{"compound": "hexagonal diamond elemental silicon", "space_group": "P6_3/mmc", "system": "[0001]–[1-100] shear strain: +0.75%", "method": "MS0", "directionally averaged hole effective mass (harmonic mean) [m_0]": 0.309, "energy relative to the unstrained structure [meV per atom]": 0.210, "shear stress σs [GPa]": 0.451, "observed": "unstrained Si (phase not stated): hole mass 0.16 m_e (lowest hole mass)"}
{"compound": "orthorhombic magnesium cadmium sulfide (MgCd5S6)", "space_group": "C222", "method": "r²SCAN", "directionally averaged hole effective mass (harmonic mean) [m_0]": 0.425, "arithmetic mean of the Voigt and Reuss shear moduli [GPa]": 17.60, "E_VRH [GPa]": 48.17, "Poisson's ratio (Voigt–Reuss–Hill average)": 0.368, "polycrystalline longitudinal elastic wave velocity vl [km s⁻¹]": 4.420}
{"compound": "trigonal Sn4TiS4Se6", "space_group": "P3m1", "method": "LDA", "remark": "doubtful: the gap is so narrow that the bands may be inverted", "directionally averaged hole effective mass (harmonic mean) [m_0]": 0.151}
{"compound": "monoclinic Cd2SO4", "space_group": "P2/c", "method": "r²SCAN", "directionally averaged hole effective mass (harmonic mean) [m_0]": 0.545}
{"compound": "triclinic RbB3S5", "space_group": "P1", "system": "at the lattice parameters of KB3S5", "method": "GGA-PBEsol", "remark": "doubtful", "directionally averaged hole effective mass (harmonic mean) [m_0]": 2.331}
{"compound": "orthorhombic LiSb3O4Br2", "space_group": "Amm2", "system": "biaxially strained by -2% in the (100) plane", "method": "r²SCAN", "directionally averaged hole effective mass (harmonic mean) [m_0]": 0.777, "energy relative to the unstrained structure [meV per atom]": 6.197, "mean biaxial stress (tension positive) [GPa]": -2.958}
{"compound": "cubic SrSiCl6", "space_group": "Fm-3m", "method": "PBEsol+D3", "remark": "doubtful", "directionally averaged hole effective mass (harmonic mean) [m_0]": 2.210}
{"compound": "monoclinic carbon dioxide", "space_group": "C2/c", "system": "at 6 gigapascals", "method": "EV93", "directionally averaged hole effective mass (harmonic mean) [m_0]": 2.724}
{"compound": "rhombohedral zinc aluminum selenide", "space_group": "R-3m", "system": "biaxially strained by +2% in the (0001) plane", "method": "r²SCAN-L", "directionally averaged hole effective mass (harmonic mean) [m_0]": 0.802}
{"compound": "HfSn2PtS8", "space_group": "P2/m", "system": "on the lattice of HfSn2PtSe8", "method": "rev-vdW-DF2", "remark": "doubtful", "directionally averaged hole effective mass (harmonic mean) [m_0]": 1.208}
{"compound": "Xe", "space_group": "Im-3m", "system": "+1.2% shear strain between [001] and [110]", "method": "LDA", "remark": "doubtful", "directionally averaged hole effective mass (harmonic mean) [m_0]": 1.016}
{"compound": "PO2", "space_group": "P21/c", "method": "rMGGAC", "directionally averaged hole effective mass (harmonic mean) [m_0]": 1.878}